When MgNi3C in Pm-3m is calculated with LDA, the spin moment per Ni atom is 0.00 μB.
When rocksalt NiO is calculated with MS2, the spin moment per Ni atom is 1.57 μB. Measurements on it find an ordered moment of 1.81 μB (single crystal, for Ni, form factor extrapolated to Q = 0, neutron diffraction).
When α-NiS is calculated with revPBE, the spin moment per Ni atom is 0.55 μB. As measured, it has an ordered moment of 1.7 μB (hexagonal, for Ni, neutron diffraction).
We ran vdW-DF2 on hexagonal Ni2P and found that its spin moment per Ni atom is 0.00 μB.
When NiSO4 in Cmcm is calculated with vdW-DF3-opt2, the spin moment per Ni atom is 1.56 μB. As measured, it has an ordered moment of 2.1 μB (orthorhombic, for Ni, 4.2 K).
When PrNi5 in P6/mmm is calculated with LAK (remark: 4f moments left out), the spin moment per Ni atom is 0.71 μB.
When inverse spinel Fe2NiO4 in Imma is calculated with PBEsol, the spin moment per Ni atom is 1.32 μB and the spin moment per Fe atom is 3.40 μB. Experiment gives Fe2NiO4 (inverse spinel, Fd-3m) an ordered moment of 2.22 μB (for Ni, octahedral B site, neutron diffraction) and an ordered moment of 4.73 μB (for Fe, octahedral B site, neutron diffraction).
We ran rVV10 on Ni31Si12 in P321 and found that its spin moment per Ni atom is 0.00 μB.
When Ba2NiWO6 in Fm-3m is calculated with PBE+D3, the spin moment per Ni atom is 1.56 μB. Experimentally, it has an ordered moment of 2.3 μB (perovskite, for Ni, neutron diffraction).
We ran PBE on perovskite NiKF3 and found that its spin moment per Ni atom is 1.56 μB. Experimentally, it has an ordered moment of 2.2 μB (cubic, for Ni, 4.2 K).
We ran r2SCAN on NiBaF4 in Cmc21 and found that its spin moment per Ni atom is 1.68 μB. Experimentally, it has an ordered moment of 2 μB (for Ni, approximate, moments along b).
When infinite-layer NiLaO2 is calculated with r²SCAN0, the spin moment per Ni atom is 1.39 μB.